First-principles data

HSE12s run on Mn-Fe-Ga compound MnFeGa (space group I4mm) finished: calculated bandgap = 0.0 eV
r²SCAN run on Fe-Ag compound Fe4Ag5 (space group I4/mmm) finished: calculated bandgap = 0.0 eV
rMS-RPBEl run on ordered In0.5Ga0.25Al0.25Sb0.25As0.5P0.25 (space group Cm) (remark: doubtful: the gap is so narrow that the bands may be crossed or inverted) finished: calculated bandgap = 0.1 eV
MVS run on Ba2AlNbO6 (space group Fm-3m), +3% uniaxial strain along [111], other dimensions held finished: calculated bandgap = 3.4 eV